Q: What does DFT-PBEsol give for Pt8Ge3Si in P-6m2, #187?
A: The density of states within about 0.4 eV of the Fermi level is 0.449 states/eV per atom.

Q: What does SCAN give for AlMn7Sc4 in P-3m1, #164?
A: The density of states within about 0.4 eV of the Fermi level is 1.031 states/eV per atom.

Q: What does rSCAN give for Zr3HfN4 in P-3m1, #164 (25% unlike-species pairs, P-3m1 ordering)?
A: The density of states within about 0.4 eV of the Fermi level is 0.260 states/eV per atom.

Q: What does PBE+D3(BJ) give for ReMoTa2S8 in Cm, #8 (+2.4% (100) biaxial strain) (remark: doubtful)?
A: The density of states within about 0.4 eV of the Fermi level is 0.238 states/eV per atom.

Q: What does DFT-PBEsol give for Ru3Nb3CN5 in P4mm?
A: The density of states within about 0.4 eV of the Fermi level is 0.521 states/eV per atom and the largest spin moment on one atom is 0.104 μB.

Task: estimate the RPBE result for Al2Y5N7 in R-3m, #166 (lattice parameters set to Sc5Al2N7 values).
Answer: density of states within about 0.4 eV of the Fermi level 0.058 states/eV per atom

Task: estimate the DFT-PBEsol result for CrTa5C6 in C2/m, #12.
Answer: density of states within about 0.4 eV of the Fermi level 0.406 states/eV per atom, spin polarisation near the Fermi level 16.92 % and largest spin moment on one atom 1.826 μB

Q: What does DFT-PBEsol give for WMoTe4 in P21/m?
A: The density of states within about 0.4 eV of the Fermi level is 0.336 states/eV per atom.

Q: What does optB86b-vdW give for Al8Mn4Lu in I4/mmm, #139 (pressurized to 8 GPa)?
A: The density of states within about 0.4 eV of the Fermi level is 0.604 states/eV per atom.

Task: estimate the DFT (r2SCAN) result for Ti3C2Si in P63/mmc (+1% uniaxial strain along [1-100], other dimensions held).
Answer: density of states within about 0.4 eV of the Fermi level 0.304 states/eV per atom, energy relative to the unstrained cell 1.325 meV/atom and uniaxial stress, positive in tension 3.707 GPa

Q: What does DFT-PBE give for MoRu3 in P3m1 (+3% uniaxial strain along [0001])?
A: The density of states within about 0.4 eV of the Fermi level is 0.966 states/eV per atom, the energy relative to the unstrained cell is 18.35 meV/atom and the uniaxial stress, positive in tension is 13.58 GPa.

Q: What does DFT (r2SCAN) give for NbTaHf2N4 in P-6m2, #187 (40% unlike-species pairs, P-6m2 ordering)?
A: The density of states within about 0.4 eV of the Fermi level is 0.343 states/eV per atom and the energy relative to the P3m1 order with 20% unlike pairs is 8.514 meV/atom.